Calculated properties

crystal  symmetry  system  functional  ionization potential [eV]  measured
α-SnS  #62  (010)-oriented surface, 8.1 Å film  DFT (LDA)  5.3  SnS (Pnma): ionisation energy 4.71 eV (single crystal, 300 K, XPS)